scalar-relativistic r²SCAN predicts that an isolated pair of neutral Na and Y atoms (lowest electronic state found, spin-unrestricted) has a twice the total spin projection (2S_z) at 0.5 Å of 0.00, a twice the total spin projection (2S_z) at 0.6 Å of 2, a twice the total spin projection (2S_z) at 0.7 Å of 2, a twice the total spin projection (2S_z) at 0.8 Å of 2, a twice the total spin projection (2S_z) at 0.9 Å of 2 and a twice the total spin projection (2S_z) at 1.4 Å of 2.

scalar-relativistic MP2 gives a two-atom system of uncharged Mn and Fe in free space (lowest electronic state found, spin-unrestricted) (remark: less sure, as one determinant describes the pair poorly; unlike r2SCAN's) a twice the total spin projection (2S_z) at 1.3 Å of 1, a twice the total spin projection (2S_z) at 1.4 Å of 1 and a twice the total spin projection (2S_z) at 1.5 Å of 1.

scalar-relativistic LDA gives a two-atom system of uncharged Mg and As in free space (lowest electronic state found, spin-unrestricted) (remark: unlike r2SCAN's) a twice the total spin projection (2S_z) at 2.4 Å of 1.

scalar-relativistic r²SCAN predicts that an isolated pair of neutral Na and Ba atoms (lowest electronic state found, spin-unrestricted) has a twice the total spin projection (2S_z) at 3.5 Å of 1.